DFT results

| Crystal | Space group | Case | Functional | Calculated smallest direct gap [eV] |
|---|---|---|---|---|
| Cl2 Fr1 K1 (11-20) | #166 | film thickness 4.7 Å | PBEsol | 4.486 |
| Hf1 Po1 (10-10) | #194 | film thickness 6.4 Å | HSEsol | 0.675 |